Calculated properties

* Na3MnPu2S6 (C2/m): DFT-r2SCAN μ_Mn 4.41 μB, μ_Pu 4.43 μB
* potassium magnesium phosphate (P21/c): DFT-r2SCAN mean atomic volume 15 Å^3/atom
* Ca3PBr3 (I4132): r2SCAN+rVV10 shifted to the HSE06 gap refractive index n (λ → ∞) 2.05, clamped-ion dielectric permittivity ε(∞) 4.22, index of refraction n for 589 nm light 2.17, reciprocal dispersive power 11, direct absorption edge (α = 1 μm⁻¹) 3.01 eV, calculated excess of the optical onset over the energy gap 0.13 eV
* KBa2P (R3m): r2SCAN+rVV10 net magnetization 0.2 μ_B/atom
* Ca2Au3AlGe4 (P-4m2): DFT-r2SCAN mean Bader charge on calcium atoms 1.45 e, mean Bader charge on gold atoms -1.02 e, mean Bader charge on aluminum atoms 1.64 e, mean Bader charge on germanium atoms -0.37 e
* AuNb(PO4)2 (C2/m): DFT-r2SCAN average atomic basin volume of gold from Bader analysis 32.6 Å^3, average atomic basin volume of niobium from Bader analysis 8.8 Å^3, average atomic basin volume of phosphorus from Bader analysis 2.8 Å^3, average atomic basin volume of oxygen from Bader analysis 16.2 Å^3
* La2PdSe3 (Pnma): r2SCAN+rVV10 ΔEf -1.9 eV/atom
* LaCo2Ga (R-3m): DFT-r2SCAN dNN(Co–Ga) 2.43 Å, dNN(La–Co) 2.75 Å
* Mn4O7 (P-1): r2SCAN+U calculated VBM–CBM gap 0.1 eV
* ThCoGa (P-62m): DFT-r2SCAN (remark: metallic, and in good metals electrons carry most of the heat) electron thermal conductivity ke at room temperature (WF law) 13 W m-1 K-1, Pugh's ratio B/G 2.57, longitudinal sound velocity vL 4.08 km s⁻¹, sound velocity vT (shear mode) 2.07 km s⁻¹, mean acoustic wave velocity 2.32 km s⁻¹, T_Debye 261 K, minimal lattice thermal conductivity (k_min) 0.65 W m-1 K-1
* K5Se3 (I4/m): r2SCAN+rVV10 density of states effective mass for electrons 4.2 m₀, Nc at room temperature 2.1e+20 cm⁻³, energy separation between the two lowest conduction bands 3.34 eV, effective mass of holes 5.4 m₀, hole DOS mass mdh 4.4 m₀, effective density of states for holes at room temperature 2.3e+20 cm⁻³
* Li3Y2TiS6 (C2/m): DFT-r2SCAN effective mass of electrons at an angle of 15° to [10−1] 0.70 m₀, effective mass of electrons at an angle of 16° to [101] 1.3 m₀, me* along b 1.3 m₀